1. W solute at the Σ13 (31-40)/[0001] symmetrical tilt grain boundary of hcp Ru, areal solute density 1/0.83 nm⁻²: GGA-PBEsol (remark: the same calculation in r2SCAN missed its lab check) E_seg at the most favorable segregation site, relative to a substitutional site in bulk Ru (negative if bound) -0.33 eV